Formula, Case, Theory, Remark, Mean QTAIM (Bader) atomic charge of added Cl bonded to 1 Ga [e], "r(Cl-Ga), average bond length for added Cl atoms bonded to 1 Ga [Å]"
"initially bare amorphous InGaZnO4, after replacing 6.0 O per nm² by 2 Cl each", 1.16 nm² cell, r²SCAN+rVV10, "a rebuilt layer, which a real surface needn't reach; one patch of a glass that a learned potential made", -0.56, 2.123